First-principles data

[DFT (r2SCAN)] monoclinic (P21/c) Hf0.5Zr0.5O2 where Al occupies 3.12% of the cation sites and H occupies 1.56% of the anion sites, zero external stress, random alloy modelled by one Zr16Hf15AlO63H SQS (remark: not checked against measurements): calculated band gap (counting any defect levels) = 4.29 eV
[harmonic transition-state theory on RPBE//rev-vdW-DF2] reaction Ru(tmm)(CO)3* → Ru(tmm)(CO)2* + CO* on Al-terminated RuAl(100) precovered with 6.2 CH3 per nm², 1.61 nm² cell, tmm: trimethylenemethane (remark: DFT didn't follow the whole path; may be too fast, as any rise to the separated fragments isn't counted): log10 of the reaction probability per collision from the gas (300 °C, if the layer doesn't block it) = -41.9
[rev-vdW-DF2] dissociation of adsorbed PF3 into PF2* and F* on Al-terminated Ni2Al3(10-11) (remark: this method missed its lab check; an adsorbate has partly split; no saddle, as the path falls straight to the products; further bonds break past the saddle): energy of the proposed path's top above the adsorbed reactant = 0.00 eV
[optB88-vdW//rev-vdW-DF2] Cu(P(CH3)3)(acac) adsorbed on Al/Cu-terminated η2-CuAl(001) (axes b < c < a), acac: acetylacetonate (remark: the same calculation in rev-vdW-DF2 missed its lab check on binding energies): harmonic free energy of adsorption at 10 Pa (200 °C) = -2.03 eV, harmonic free energy of adsorption at 10 Pa (300 °C) = -1.73 eV, harmonic free energy of adsorption at 10 Pa (400 °C) = -1.43 eV